Simulation summary

1. Al2 Ca1 Ge2 (P63/mmc, #194): r2SCAN 3p orbital population per Al atom (occupied states) 1.9, occupied Al 3p band centre relative to EF -4.78 eV, 4s orbital population per Ge atom (occupied states) 1.4, occupied Ge 4s band centre relative to EF -8.84 eV, 4p orbital population per Ge atom (occupied states) 3.5, occupied Ge 4p band centre relative to EF -2.97 eV
2. Ba3 In2 Sr1 (Pmc21, #26): r2SCAN Ba 5d PDOS at EF (states/eV/Ba atom) 0.72, Sr 4d PDOS at EF (states/eV/Sr atom) 0.62, In 5s PDOS at EF (states/eV/In atom) 0.018, In 5p PDOS at EF (states/eV/In atom) 1.49
3. Mg6Pb2Ge (Immm): r2SCAN nearest-neighbour Mg–Ge distance 2.78 Å, nearest-neighbour Mg–Pb distance 2.92 Å
4. Au1 S5 Y7 (Cmcm, #63): r2SCAN formation energy from the elements -1.92 eV per atom